First-principles data

crystal & symmetry & system & functional & lowest optical phonon at the zone centre (negative if imaginary) [cm⁻¹] \\
\hline
CaZnSn & P6$_3$mc, #186 & - & LDA & 92.27 \\
Ca$_6$AgAuIn$_4$ & I4/mmm, #139 & - & r²SCAN & 13.71 \\
Pb$_2$Si & P3m1, #156 & - & GGA-PBEsol & 18.42 \\
SrPdSb & P$\bar{6}$m2, #187 & +1% [1$\bar{1}$00] uniaxial strain & rev-vdW-DF2 & 77.68 \\
Pb$_2$Cd$_2$S$_3$Se & R$\bar{3}$m, #166 & applied [1$\bar{1}$00]–[0001] shear of +2.4% & r²SCAN & 43.13 \\
ScAuF$_4$ & P4/mmm, #123 & - & GGA-PBEsol & -39.75 \\
Hf2VIrO8 & Cmm2 & - & PET-OMAD-S (machine-learned potential) & -41.32 \\
TaPt & P4/nmm & +3% biaxial strain in the (100) plane, other dimensions held & EAM (force field) & 80.43 \\